Calculated properties

compound & space group & system & method & remark & result \\
\hline
Ga2AlInAs3Sb & Pmm2 & -3% biaxial strain in the (010) plane & GFN1-xTB (tight binding) & - & energy relative to the unstrained cell 14.95 meV/atom; mean in-plane stress, positive in tension -3.125 GPa \\
Cd8Se5Te3 & P3m1, No. 156 & biaxially strained by -3% in the (0001) plane & PET-OMat-S (machine-learned potential) & - & volume 31.1 Å³/atom \\
HfMoCSi & R3m, No. 160 & - & PET-MAD-S 1.6 (machine-learned potential) & - & volume 14.1 Å³/atom \\
GeBiAsTe4 & I-4m2, No. 119 & - & DFT-PBEsol & without LO-TO splitting & top optical phonon 121 cm-1 \\
MoSn3S8 & R-3m & -3.6% biaxial strain in the (11-20) plane, other dimensions held & rev-vdW-DF2 & doubtful: differences from other cells or methods may come from unequal k-meshes, smearings or other settings & density of states within about 0.4 eV of the Fermi level 0.439 states/eV per atom; spin polarisation near the Fermi level 19.65 %; largest spin moment on one atom 0.763 μB \\
MgZnO2 & R-3m, No. 166 & biaxially strained by -0.8% in the (0001) plane & DFT-PBE & - & energy relative to the unstrained cell 1.498 meV/atom; mean in-plane stress, positive in tension -2.803 GPa \\
Ru2RhCo & Pmm2, No. 25 & - & DFT-PBEsol & - & longest distance from Co to its first shell of neighbours 2.665 Å \\
Mg2HfSiO6 & Cc & - & DFT-PBEsol & - & theoretical smallest direct gap 4.790 eV \\
SnHgTeSe & - & sheet, +1.5% uniaxial strain in its plane, at right angles to a shortest lattice vector, other dimensions held & DFT-PBE & doubtful: the k-mesh, or the interpolation on it, may be too coarse & density of states within about 0.2 eV of the Fermi level 0.362 states/eV per atom \\
Hf4CN3 & R-3m & +1% uniaxial strain along [0001] & DFT-PBEsol & - & mean transverse strain -0.261 % \\
MgZn2O3 & P3m1, No. 156 & biaxially strained by +1.5% in the (10-10) plane & DFT (LDA) & - & energy relative to the unstrained cell 2.834 meV/atom; mean in-plane stress, positive in tension 2.649 GPa \\
double perovskite Ba2GdTaO6 & I4/m, No. 87 & - & PBE+U & - & largest spin moment on one atom 6.830 μB \\
TiGeO4 & Cmmm, No. 65 & biaxially strained by +2% in the (100) plane & GW (G0W0@PBEsol) & - & theoretical band gap 2.62 eV \\
1T-HfSe2 & P-3m1, No. 164 & biaxially strained by +3% in the (0001) plane & PBE+rVV10L & - & energy relative to the unstrained cell 17.90 meV/atom; mean in-plane stress, positive in tension 3.585 GPa \\
YAg2B2C & I4/mmm, No. 139 & - & PET-OMat-S (machine-learned potential) & - & volume 13.8 Å³/atom \\
Y2ScInN4 & Cm, No. 8 & [100] axis strained uniaxially by -1.5% & PET-OMAD-S (machine-learned potential) & - & energy relative to the unstrained cell 2.596 meV/atom; uniaxial stress, positive in tension -4.216 GPa \\
K4AlTaCl12 & R-3m, No. 166 & biaxially strained by +2.4% in the (10-10) plane & LAK & - & theoretical band gap 1.81 eV \\
PbFCl & P6_3/mmc, No. 194 & [0001] axis strained uniaxially by -1% & DFT-PBE & - & mean electron mass 0.61 m_e \\
CuCdSe2 & R3m, No. 160 & - & PBE+SOC & doubtful: it includes the strain energy of another functional's geometry & energy of formation -0.24 eV/atom \\
NbMo2N3 & P-3m1, No. 164 & - & DFT-r2SCAN & - & volume 10.3 Å³/atom \\
Na2InPb & F-43m & - & DFT-PBEsol & - & density 5.707 g/cm³; mean distance to the nearest neighbour 3.264 Å; lattice constant a 7.538 Å; mean distance from the Pb site to its 8 nearest neighbours 3.264 Å \\
CaI2 & Pnnm, No. 58 & [010] axis strained uniaxially by -0.8% & DFT-r2SCAN & without LO-TO splitting & top optical phonon 191 cm-1 \\
L10 ZnPd & P4/mmm, No. 123 & in the unit cell of FePd & DFT-PBE & - & density of states within about 0.2 eV of the Fermi level 0.281 states/eV per atom; mean Fermi velocity 9.758 10⁵ m/s; Drude plasma energy (mean over directions) 7.596 eV; Drude plasma energy (in the basal plane) 6.708 eV; Drude plasma energy (along c) 9.117 eV; resistivity times mean free path, ρλ (mean over directions) 9.197 10⁻¹⁶ Ω m² \\
Sc3Al2N5 & R-3m, No. 166 & biaxially strained by +2% in the (11-20) plane & DFT-PBE & - & volume 10.6 Å³/atom \\
PbTi2HfO6 & P4/mmm, No. 123 & - & DFT-PBE & doubtful & density of states within about 0.2 eV of the Fermi level 0.364 states/eV per atom \\
CdAg & Pm-3m, No. 221 & - & DFT-PBEsol & - & density of states within about 0.2 eV of the Fermi level 0.250 states/eV per atom; mean Fermi velocity 14.60 10⁵ m/s; shear modulus (Hill average) 21.16 GPa; Young's modulus (Hill average) 59.21 GPa; elastic constant C11 101.7 GPa; elastic constant C12 96.18 GPa \\
NaBiOTe & P4/nmm, No. 129 & - & SevenNet-l3i5 (machine-learned potential) & - & energy of formation -0.79 eV/atom \\
RuIr3Ni2Si3 & P3m1, No. 156 & under uniaxial strain of -3% in the [0001] direction, other dimensions fixed & DFT-r2SCAN & - & theoretical band gap 0.00 eV \\
Ga7P6As & Imm2, No. 44 & under uniaxial strain of +2% in the [100] direction, other dimensions fixed & DFT (LDA) & - & theoretical smallest direct gap 1.090 eV \\
Co2NiIn & I4/mmm, No. 139 & - & SevenNet-0 (machine-learned potential) & - & shear modulus (Hill average) 29.41 GPa; Young's modulus (Hill average) 82.78 GPa; elastic constant C11 169.3 GPa; elastic constant C12 154.4 GPa; elastic constant C13 128.7 GPa; elastic constant C33 178.4 GPa \\
Sc2TlP3 & P-6m2, No. 187 & - & MACE-MPA-0 (machine-learned potential) & - & elastic constant C11 117.8 GPa; elastic constant C12 43.08 GPa; elastic constant C13 33.97 GPa; elastic constant C33 119.1 GPa; elastic constant C44 -1.94 GPa \\
Co2CuAl & P3m1, No. 156 & - & PET-OMat-S (machine-learned potential) & - & volume 12.0 Å³/atom \\